DFT results

amorphous SiO2 with a surface F coverage of 4.1 nm⁻², etch step (*O)2SiF2 + CH3F(g) → (*O)SiF3 + *OCH3 (CH3F breaking the Si-O back bond; once the site has reacted with 1 HF), Si site, starting coordination 2 F (1.56, 1.57 Å) + 2 O (1.60, 1.60 Å), rupture of the 1.60 Å bond, lateral cell area 1.45 nm²
functional: r²SCAN+rVV10
remark: one patch of a glass that a learned potential made; one site of one small amorphous model; the surface is metastable, as it has a lower form; charges from the smooth valence density
transition-state Bader charge q of the reacting silicon atom: 3.29 e
transition-state Bader charge q of the reacting oxygen atom: -1.51 e
transition-state Bader charge q of the reacting carbon atom: 0.05 e
transition-state Bader charge q of the reacting fluorine atom: -0.78 e

(0001) surface of β-Si3N4 terminated by F (6.0 nm⁻²) and NH (6.0 nm⁻²), etch step (*N)2(*NH)SiF + COF2(g) → (*N)2SiF2 + *NH(COF) (COF2 breaking the Si-N back bond (to *NH)), periodic slab with a lateral area of 1.50 nm²
functional: r²SCAN+rVV10
remark: charges from the smooth valence density
transition-state Bader charge q of the reacting silicon atom: 3.16 e
transition-state Bader charge q of the reacting nitrogen atom: -1.67 e
transition-state Bader charge q of the reacting carbon atom: 2.12 e
transition-state Bader charge q of the reacting fluorine atom: -0.67 e

4H-SiC(0001), with one H on each top Si atom, etch step (*C)3Si• + CH3Cl(g) → (*C)3SiCl + CH3(g) (the dangling bond taking Cl from CH3Cl), 0.98 nm² cell
functional: r²SCAN+rVV10
remark: on the hexagonally stacked one of this polytype's two terraces; charges from the smooth valence density
transition-state Bader charge q of the reacting silicon atom: 2.24 e
transition-state Bader charge q of the reacting carbon atom: 0.06 e
transition-state Bader charge q of the reacting chlorine atom: -0.38 e